DFT results

We ran r²SCAN on a Zn atom (neighbours O at 1.92, 2.03 and 2.24 Å; H at 1.67 Å; nearest metal Zn at 2.88 Å; 1.67 Å from the defect) at an O vacancy holding one H (charge -1; as H on metal; the missing O was bonded to 2 In and 2 Zn; nearest metals In at 1.5 Å, In at 2.1 Å, Zn at 2.5 Å, Zn at 2.6 Å and Ga at 3.9 Å) in amorphous InGaZnO4 of low density (5.24 g/cm³) (remark: not checked against measurements; a learned potential made the glass; metals trap two of the electrons, and in HSE06 such forms are almost never as stable as charge +1; without the cell's charged background, about 0.2 eV higher per unit of positive charge; with the core hole its sign may differ) and found that its initial-state Zn 1s core-level shift (CLS) from the mean Zn binding energy in the defect-free film is 0.74 eV and its ΔEB(Zn 1s, initial state) with respect to the same site in the defect-free cell is -0.06 eV.
We ran r²SCAN on a Zn atom (bonded to 4 O; to 5 O without the defect; 3.84 Å from the defect) at an O vacancy (charge 0; the missing O was bonded to 1 In and 2 Ga; nearest metals Ga at 1.6 Å, Ga at 1.6 Å, In at 2.7 Å, Ga at 3.2 Å and Zn at 3.3 Å) in a-InGaZnO (In:Ga:Zn = 2:1:2) (remark: not checked against measurements; a learned potential made the glass; with the core hole its sign may differ) and found that its initial-state Zn 1s core-level shift (CLS) from the mean Zn binding energy in the defect-free film is -0.23 eV and its ΔEB(Zn 1s, initial state) with respect to the same site in the defect-free cell is 0.08 eV.
We ran r²SCAN on a Zn atom (bonded to 4 O; 3.31 Å from the defect) at an O vacancy holding one H (charge -1; as H on metal; the missing O was bonded to 3 In; nearest metals In at 1.5 Å, In at 2.2 Å, Ga at 2.5 Å, In at 2.7 Å and In at 3.5 Å) in a-InGaZnO (In:Ga:Zn = 3:1:2) (remark: not checked against measurements; a learned potential made the glass; it may ionize in a larger cell; metals trap two of the electrons, and in HSE06 such forms are almost never as stable as charge +1; includes a lasting rearrangement of the glass; without the cell's charged background, about 0.2 eV higher per unit of positive charge; with the core hole its sign may differ) and found that its initial-state Zn 1s core-level shift (CLS) from the mean Zn binding energy in the defect-free film is 0.21 eV and its ΔEB(Zn 1s, initial state) with respect to the same site in the defect-free cell is 0.00 eV.
When a Zn atom (bonded to 4 O; 2.47 Å from the defect) at interstitial H (charge +1; as a hydroxyl; nearest metals Zn at 2.3 Å, Zn at 2.5 Å, In at 2.6 Å, Zn at 2.9 Å and In at 2.9 Å) in amorphous indium-zinc oxide (1:1 In:Zn) is calculated with r²SCAN (remark: not checked against measurements; a learned potential made the glass; without the cell's charged background, about 0.2 eV higher per unit of positive charge; with the core hole its sign may differ), the initial-state Zn 1s core-level shift (CLS) from the mean Zn binding energy in the defect-free film is 0.00 eV and the ΔEB(Zn 1s, initial state) with respect to the same site in the defect-free cell is 0.20 eV.
We ran r²SCAN on a Zn atom (bonded to 5 O; 3.51 Å from the defect) at interstitial H (charge +1; as a hydroxyl; nearest metals Zn at 2.4 Å, Zn at 2.5 Å, Zn at 2.5 Å, Zn at 2.6 Å and Zn at 2.7 Å) in amorphous indium-zinc oxide (1:5 In:Zn) (remark: not checked against measurements; a learned potential made the glass; includes a lasting rearrangement of the glass; without the cell's charged background, about 0.2 eV higher per unit of positive charge; with the core hole its sign may differ) and found that its initial-state Zn 1s core-level shift (CLS) from the mean Zn binding energy in the defect-free film is -0.19 eV and its ΔEB(Zn 1s, initial state) with respect to the same site in the defect-free cell is 0.09 eV.
We ran r²SCAN on a Zn atom (neighbours O at 1.96, 2.00, 2.07, 2.14 and 2.15 Å; nearest metal In at 2.96 Å; 2.23 Å from the defect) at an O vacancy (charge +2; the missing O was bonded to 2 In, 1 Ga and 1 Zn; nearest metals Zn at 2.2 Å, Ga at 2.4 Å, In at 2.4 Å, In at 2.6 Å and Zn at 3.5 Å) in amorphous In-Ga-Zn oxide (In:Ga:Zn = 2:1:1) (remark: not checked against measurements; a learned potential made the glass; without the cell's charged background, about 0.2 eV higher per unit of positive charge; with the core hole its sign may differ) and found that its initial-state Zn 1s core-level shift (CLS) from the mean Zn binding energy in the defect-free film is 0.30 eV and its ΔEB(Zn 1s, initial state) with respect to the same site in the defect-free cell is 0.58 eV.
When a Zn atom (bonded to 4 O; 3.38 Å from the defect) at an O vacancy (charge +2; the missing O was bonded to 1 Ga and 2 Zn; nearest metals Zn at 2.0 Å, Ga at 2.0 Å, Zn at 2.5 Å, Zn at 3.2 Å and Ga at 3.2 Å) in amorphous gallium-zinc oxide (1:5 Ga:Zn) is calculated with r²SCAN (remark: not checked against measurements; a learned potential made the glass; without the cell's charged background, about 0.2 eV higher per unit of positive charge; with the core hole its sign may differ), the initial-state Zn 1s core-level shift (CLS) from the mean Zn binding energy in the defect-free film is 0.63 eV and the ΔEB(Zn 1s, initial state) with respect to the same site in the defect-free cell is 0.28 eV.
When a Zn atom (bonded to 4 O; 3.62 Å from the defect) at an O vacancy (charge +2; the missing O was bonded to 1 Ga and 2 Zn; nearest metals Zn at 2.4 Å, Zn at 2.5 Å, Ga at 3.0 Å, Zn at 3.6 Å and Zn at 3.6 Å) in amorphous In-Ga-Zn oxide (In:Ga:Zn = 1:1:2) is calculated with r²SCAN (remark: not checked against measurements; a learned potential made the glass; without the cell's charged background, about 0.2 eV higher per unit of positive charge; with the core hole its sign may differ), the initial-state Zn 1s core-level shift (CLS) from the mean Zn binding energy in the defect-free film is 0.27 eV and the ΔEB(Zn 1s, initial state) with respect to the same site in the defect-free cell is 0.03 eV.
When a Zn atom (bonded to 4 O; 3.88 Å from the defect) at an O vacancy holding one H (charge -1; as H on metal; the missing O was bonded to 1 In, 1 Ga and 2 Zn; nearest metals Zn at 1.4 Å, Ga at 1.6 Å, Zn at 2.3 Å, In at 2.4 Å and Ga at 3.4 Å) in a-InGaZnO (In:Ga:Zn = 1:3:2) is calculated with r²SCAN (remark: not checked against measurements; a learned potential made the glass; it may ionize in a larger cell; metals trap two of the electrons, and in HSE06 such forms are almost never as stable as charge +1; without the cell's charged background, about 0.2 eV higher per unit of positive charge; with the core hole its sign may differ), the initial-state Zn 1s core-level shift (CLS) from the mean Zn binding energy in the defect-free film is -0.14 eV and the ΔEB(Zn 1s, initial state) with respect to the same site in the defect-free cell is 0.09 eV.
We ran r²SCAN on a Zn atom (bonded to 4 O; to 3 O without the defect; 2.99 Å from the defect) at an O vacancy holding one H (charge +1; as H on metal; the missing O was bonded to 2 In, 1 Ga and 1 Zn; nearest metals In at 2.1 Å, In at 2.3 Å, Ga at 2.3 Å, Zn at 3.0 Å and Zn at 3.4 Å) in a-InGaZnO (In:Ga:Zn = 2:1:3) (remark: not checked against measurements; a learned potential made the glass; without the cell's charged background, about 0.2 eV higher per unit of positive charge; with the core hole its sign may differ) and found that its initial-state Zn 1s core-level shift (CLS) from the mean Zn binding energy in the defect-free film is 0.57 eV and its ΔEB(Zn 1s, initial state) with respect to the same site in the defect-free cell is -0.36 eV.
We ran r²SCAN on a Zn atom (with a share of the trapped electrons; neighbours O at 2.05, 2.14 and 2.14 Å; nearest metal Ga at 2.46 Å; 2.31 Å from the defect) at interstitial H (charge -1; as a hydroxyl; nearest metals Ga at 2.3 Å, Zn at 2.3 Å, Zn at 2.4 Å, Zn at 2.6 Å and Zn at 2.7 Å) in amorphous Ga-Zn oxide (Ga:Zn = 1:2) (remark: not checked against measurements; a learned potential made the glass; metals trap two of the electrons, and in HSE06 such forms are almost never as stable as charge +1; includes a lasting rearrangement of the glass; without the cell's charged background, about 0.2 eV higher per unit of positive charge; with the core hole its sign may differ) and found that its initial-state Zn 1s core-level shift (CLS) from the mean Zn binding energy in the defect-free film is 0.39 eV and its ΔEB(Zn 1s, initial state) with respect to the same site in the defect-free cell is 0.32 eV.
When a Zn atom (bonded to 5 O; 3.65 Å from the defect) at interstitial H (charge +1; as a hydroxyl; nearest metals Zn at 2.4 Å, Zn at 2.5 Å, Zn at 2.5 Å, Zn at 2.6 Å and Ga at 2.8 Å) in a-InGaZnO (In:Ga:Zn = 1:3:6) is calculated with r²SCAN (remark: not checked against measurements; a learned potential made the glass; without the cell's charged background, about 0.2 eV higher per unit of positive charge; with the core hole its sign may differ), the initial-state Zn 1s core-level shift (CLS) from the mean Zn binding energy in the defect-free film is 0.41 eV and the ΔEB(Zn 1s, initial state) with respect to the same site in the defect-free cell is 0.15 eV.
When a Zn atom (bonded to 5 O; to 4 O without the defect; 2.09 Å from the defect) at an O vacancy (charge +2; the missing O was bonded to 1 In and 3 Zn; nearest metals Zn at 2.1 Å, In at 2.2 Å, Zn at 2.3 Å, Zn at 2.4 Å and In at 3.4 Å) in amorphous indium-zinc oxide (1:3 In:Zn) is calculated with r²SCAN (remark: not checked against measurements; a learned potential made the glass; includes a lasting rearrangement of the glass; without the cell's charged background, about 0.2 eV higher per unit of positive charge; with the core hole its sign may differ), the initial-state Zn 1s core-level shift (CLS) from the mean Zn binding energy in the defect-free film is -0.08 eV and the ΔEB(Zn 1s, initial state) with respect to the same site in the defect-free cell is 0.16 eV.
When a Zn atom (bonded to 4 O; 3.36 Å from the defect) at interstitial H (charge +1; as a hydroxyl; nearest metals Zn at 2.3 Å, Ga at 2.4 Å, Zn at 2.6 Å, Zn at 2.8 Å and Ga at 3.1 Å) in amorphous Ga-Zn oxide (Ga:Zn = 2:1) is calculated with r²SCAN (remark: not checked against measurements; a learned potential made the glass; without the cell's charged background, about 0.2 eV higher per unit of positive charge; with the core hole its sign may differ), the initial-state Zn 1s core-level shift (CLS) from the mean Zn binding energy in the defect-free film is -0.22 eV and the ΔEB(Zn 1s, initial state) with respect to the same site in the defect-free cell is 0.07 eV.
When a Zn atom (bonded to 4 O; 3.74 Å from the defect) at an O vacancy (charge 0; the missing O was bonded to 3 In; nearest metals In at 1.6 Å, In at 2.0 Å, In at 2.3 Å, In at 3.6 Å and In at 3.6 Å) in amorphous indium-zinc oxide (2:1 In:Zn) is calculated with r²SCAN (remark: not checked against measurements; a learned potential made the glass; it may ionize in a larger cell; with the core hole its sign may differ), the initial-state Zn 1s core-level shift (CLS) from the mean Zn binding energy in the defect-free film is 0.06 eV and the ΔEB(Zn 1s, initial state) with respect to the same site in the defect-free cell is -0.05 eV.
When a Zn atom (bonded to 4 O; 2.51 Å from the defect) at interstitial H (charge +1; as a hydroxyl; nearest metals Zn at 2.5 Å, Zn at 2.7 Å, Zn at 2.8 Å, In at 2.9 Å and Ga at 3.6 Å) in a-InGaZnO (In:Ga:Zn = 4:2:3) is calculated with r²SCAN (remark: not checked against measurements; a learned potential made the glass; without the cell's charged background, about 0.2 eV higher per unit of positive charge; with the core hole its sign may differ), the initial-state Zn 1s core-level shift (CLS) from the mean Zn binding energy in the defect-free film is 0.02 eV and the ΔEB(Zn 1s, initial state) with respect to the same site in the defect-free cell is 0.15 eV.
We ran r²SCAN on a Zn atom (bonded to 4 O; 3.88 Å from the defect) at interstitial H (charge +1; as a hydroxyl; nearest metals Zn at 2.2 Å, Ga at 2.5 Å, In at 2.7 Å, In at 2.7 Å and In at 2.7 Å) in a-InGaZnO (In:Ga:Zn = 5:1:3) (remark: not checked against measurements; a learned potential made the glass; the structure isn't a minimum in HSE06; without the cell's charged background, about 0.2 eV higher per unit of positive charge; with the core hole its sign may differ) and found that its initial-state Zn 1s core-level shift (CLS) from the mean Zn binding energy in the defect-free film is -0.10 eV and its ΔEB(Zn 1s, initial state) with respect to the same site in the defect-free cell is -0.02 eV.
We ran r²SCAN on a Zn atom (bonded to 4 O; 3.24 Å from the defect) at an O vacancy holding one H (charge -1; as H on metal; the missing O was bonded to 1 Ga and 3 Zn; nearest metals Ga at 1.7 Å, Zn at 2.0 Å, Zn at 2.5 Å, Zn at 2.6 Å and Zn at 3.3 Å) in a-InGaZnO (In:Ga:Zn = 1:1:4) (remark: not checked against measurements; a learned potential made the glass; it may ionize in a larger cell; metals trap two of the electrons, and in HSE06 such forms are almost never as stable as charge +1; includes a lasting rearrangement of the glass; without the cell's charged background, about 0.2 eV higher per unit of positive charge; with the core hole its sign may differ) and found that its initial-state Zn 1s core-level shift (CLS) from the mean Zn binding energy in the defect-free film is 0.01 eV and its ΔEB(Zn 1s, initial state) with respect to the same site in the defect-free cell is 0.14 eV.
We ran r²SCAN on a Zn atom (bonded to 4 O; 3.69 Å from the defect) at interstitial H (charge +1; as a hydroxyl; nearest metals Zn at 2.6 Å, Ga at 2.7 Å, Zn at 2.8 Å, Zn at 2.8 Å and In at 2.9 Å) in a-InGaZnO (In:Ga:Zn = 5:1:6) (remark: not checked against measurements; a learned potential made the glass; without the cell's charged background, about 0.2 eV higher per unit of positive charge; with the core hole its sign may differ) and found that its initial-state Zn 1s core-level shift (CLS) from the mean Zn binding energy in the defect-free film is 0.09 eV and its ΔEB(Zn 1s, initial state) with respect to the same site in the defect-free cell is -0.02 eV.
We ran r²SCAN on a Zn atom (bonded to 5 O; 2.59 Å from the defect) at interstitial H (charge +1; as a hydroxyl; nearest metals Ga at 2.6 Å, Zn at 2.6 Å, Ga at 2.6 Å, Ga at 2.9 Å and Ga at 3.3 Å) in a-InGaZnO (In:Ga:Zn = 2:3:1) (remark: not checked against measurements; a learned potential made the glass; without the cell's charged background, about 0.2 eV higher per unit of positive charge; with the core hole its sign may differ) and found that its initial-state Zn 1s core-level shift (CLS) from the mean Zn binding energy in the defect-free film is -0.16 eV and its ΔEB(Zn 1s, initial state) with respect to the same site in the defect-free cell is 0.30 eV.